DFT results

formula & space group & case & method & remark & result \\
\hline
4H-SiC & - & As_Si-V_Si pair, 4H polytype, charge -1, spin 1, on the quasi-cubic site of Si and the quasi-cubic site of Si, about C1 symmetry, nucleus: C with 3 Si at 1.80 to 1.81 Å, 3.34 Å from the atom with the most spin & r2SCAN on HSE06 geometries & - & atomic spin population (Voronoi partitioning) 0.222 electrons \\
diamond cubic Si & Fd-3m & Sb on Si's site next to interstitial N, charge +1, spin 1/2, about Cs symmetry, nucleus: Si with 1 N at 1.77 Å and 3 Si at 2.33 to 2.44 Å, 3.04 Å from the atom with the most spin & DD-PBE0 on HSE06 geometries & sensitive to the k-mesh & atomic spin population (Voronoi partitioning) 0.017 electrons \\
β-Si₃N₄ & - & O_N-Oᵢ pair, charge 0, spin 1/2, on the N site with 3 Si at a mean 1.73 Å, about Cs symmetry, nucleus: Si with 4 N at 1.73 to 1.77 Å, 2.49 Å from the atom with the most spin & HSE06 & - & atomic spin population (Voronoi partitioning) -0.005 electrons; spin-up minus spin-down p occupation in the atom's PAW sphere -0.003 electrons; atomic d spin population ρd (PAW sphere) -0.001 electrons \\
m-HfO₂ & - & C_O-N_O pair, charge +2, spin 1/2, on the O site with 3 Hf at a mean 2.08 Å and the O site with 3 Hf at a mean 2.08 Å, about C1 symmetry, nucleus: Hf with 6 O at 2.03 to 2.21 Å and 1 N at 2.37 Å, 3.5 Å from the atom with the most spin & HSE06 & - & atomic spin population (Voronoi partitioning) 0.018 electrons; spin-up minus spin-down p occupation in the atom's PAW sphere 0.001 electrons; atomic d spin population ρd (PAW sphere) 0.015 electrons \\
InGaZnO4 & P2/m & Tc on Ga's site, Ga and Zn ordered in rows, charge +2, spin 1, about Cs symmetry, nucleus: Tc with 5 O at 1.78 to 2.10 Å, part of the defect and with the most spin & PBEsol on HSE06 geometries & - & atomic spin population (Voronoi partitioning) 1.341 electrons \\
α-quartz SiO₂ & P3₂21, No. 154 & C_O-Cuᵢ pair, charge 0, spin 1/2, about C1 symmetry, nucleus: Si with 3 O at 1.63 to 1.65 Å and 1 C at 1.76 Å, 1.76 Å from the atom with the most spin, mean of 2 alike & HSE06 & - & atomic spin population (Voronoi partitioning) 0.027 electrons; local s-channel spin population (PAW-sphere projection) -0.004 electrons; atomic d spin population ρd (PAW sphere) 0.011 electrons \\
Si2N2O & Cmc21 & Ti on Si's site, charge -2, spin 1, about C1 symmetry, nucleus: Si with 3 N at 1.64 to 1.75 Å and 1 O at 1.65 Å, 3.13 Å from the atom with the most spin & r2SCAN on HSE06 geometries & this charge is never the stable one; the ground state is unsure & atomic spin population (Voronoi partitioning) 0.019 electrons \\
baddeleyite (ZrO₂) & - & point defect V_O, charge -1, spin 1/2, on the O site with 4 Zr at a mean 2.21 Å, about C1 symmetry, nucleus: Zr with 6 O at 2.10 to 2.29 Å, with the most spin & DD-PBE0 on HSE06 geometries & - & atomic spin population (Voronoi partitioning) 0.288 electrons \\
ZB GaAs & - & point defect Nᵢ, charge 0, spin 1/2, about C2v symmetry, nucleus: Ga with 4 As at 2.46 to 2.49 Å, 6.28 Å from the atom with the most spin, mean of 2 alike & PBEsol on HSE06 geometries & - & atomic spin population (Voronoi partitioning) 0.008 electrons \\